DFT results

DFT (PBEsol) predicts that Cu on the Ru site at the coincidence interface between RuAl(110) and Ta-terminated TaN(0001) in the WC structure (one solute atom per 1.51 nm², matched at 6:10 surface cells, rotated by 24.7°, TaN strained by 1.6% and -0.5%) (remark: not checked against measurements; an idealized interface, with no sites tried inside the TaN) has a solute binding energy at the most stable site relative to a substitutional site in bulk RuAl, negative if bound of 0.03 eV. r2SCAN on r2SCAN+rVV10 geometries predicts that a C atom (in C4H10NSi; bonded to 3 H and N; one of 2 alike) of reacted SiMe2(NMe2)2 (split into C4H10NSi (on Ti), 2 × H (on Ti) and C2H6N (on Ti)) on clean (0001) surface of titanium (coverage 0.84 per nm²) (remark: other products may be lower; the hole is probably overscreened in this small cell; a charge-transfer final state, so the main line may lie higher) has a Bader charge on C in the core-hole state, including the charge of the hole of -0.77 e and a screening electrons gained by the adsorbate with the core hole (Bader count, which overstates charge transfer) of 0.61.